Ag atom inserted into amorphous Si₂N₂O, cell average, taking the minimum-energy configuration from each cell; DD-PBE0 on r2SCAN geometries (remark: not checked against measurements; a learned potential made the glass; the guest binds to a flaw of the glass in some cells; a charge between them is left out, as it didn't stay on the guest); charge-state transition level (+/−) referenced to the VBM 3.47 eV
diamond cubic Si (Fd-3m), Te on Si's site next to interstitial O, net spin 0 μB at charge +2 and 1 μB at charge +1; HISS (remark: this method missed its lab check); charge-state transition level (2+/+) referenced to the VBM 1.05 eV; charge-state transition level (2+/+) under the CBM 0.37 eV
alpha-Al₂O₃ (R3̄c, no. 167), arsenic-on-aluminum substitution, M_tot = 1 μ_B at q = -3, M_tot = 0 μ_B at q = -4, metastable state at q = -3; HISS (remark: one charge is never the lowest (negative U); an unsure charge correction; this method missed its lab check); charge-state transition level (3−/4−) referenced to the VBM 7.28 eV; charge-state transition level (3−/4−) under the CBM 2.17 eV
cubic perovskite SrTiO₃, cadmium-on-titanium substitution; r2SCAN with HSE06 band edges (remark: the host's gap is unsure; the carriers probably lie mostly on the host's atoms); charge-state transition level (0/2−) referenced to the VBM 0.73 eV; charge-state transition level (0/2−) under the CBM 2.60 eV
beta-Si₃N₄, hydrogen in an interstitial position paired with an aluminum-on-silicon substitution, net spin moment: 1 μB for charge -1, 0 μB for charge -2; DD-r2SCAN (remark: one charge is never the lowest (negative U); it has rearranged away from the named sites; the pair isn't bound at some charges); charge-state transition level (−/2−) referenced to the VBM 3.85 eV; charge-state transition level (−/2−) under the CBM 3.10 eV
InAl3P4 (P-43m), Pt on Al's site, an ordered alloy; G0W0@r2SCAN + r2SCAN relaxation energies (remark: spin-orbit coupling matters here, and is left out; less sure for a partly filled d or f shell; the host's gap may be too narrow; not converged with the cell's size; not checked against measurements); charge-state transition level (+/0) referenced to the VBM 0.80 eV; charge-state transition level (0/−) referenced to the VBM 1.42 eV; charge-state transition level (−/2−) referenced to the VBM 2.13 eV
Ge, substitutional rhodium atom, lowest-energy structure taken separately for each charge; r2SCAN (remark: the spin is unsure); charge-state transition level (0/−) referenced to the VBM 0.40 eV; dε(0/-1)/dP, referenced to the VBM -3 meV/GPa; pressure coefficient of EC − ε(0/-1) 49 meV/GPa
zircon-type HfSiO₄, phosphorus-on-silicon substitution paired with a fluorine-on-oxygen substitution, lowest-energy structure taken separately for each charge; HSE06 (remark: the pair may not be bound; not checked against measurements); charge-state transition level (2+/0) referenced to the VBM 3.85 eV; dε(+2/0)/dP, referenced to the VBM 2 meV/GPa; pressure coefficient of EC − ε(+2/0) 22 meV/GPa
C1 N4 Si2 (Aea2, no. 41), vanadium-on-silicon substitution; r2SCAN with HSE06 band edges (remark: less sure for a partly filled d or f shell; the host's gap may be too narrow; this method missed its lab check); charge-state transition level (+/0) referenced to the VBM 1.80 eV; charge-state transition level (+/0) under the CBM 3.97 eV; charge-state transition level (0/−) referenced to the VBM 3.10 eV; charge-state transition level (0/−) under the CBM 2.67 eV
quartz (SiO₂) (P3₂21, no. 154), fluorine-on-oxygen substitution paired with a carbon-on-oxygen substitution, net spin moment: 1 μB for charge 0, 0 μB for charge -1; HISS (remark: this method missed its lab check); charge-state transition level (0/−) referenced to the VBM 5.27 eV; charge-state transition level (0/−) under the CBM 3.71 eV
rhombohedral YOF, rhodium-on-yttrium substitution; G0W0@r2SCAN + r2SCAN relaxation energies (remark: less sure for a partly filled d or f shell; an unsure finite-size correction; the carriers may be the host's own; a charge may not be stable; the host's gap may be too narrow; not converged with the cell's size; not checked against measurements); charge-state transition level (3−/4−) referenced to the VBM 6.57 eV
ordered GeSe₀.₇₅S₀.₂₅ (P1̄, no. 2), zinc-on-germanium substitution, ordered alloy, Wyckoff position 2i with 1 S and 2 Se neighbors at an average distance of 2.53 Å; HSE06 (remark: a charge may not be stable); charge-state transition level (0/2−) referenced to the VBM 1.29 eV; charge-state transition level (0/2−) under the CBM 0.17 eV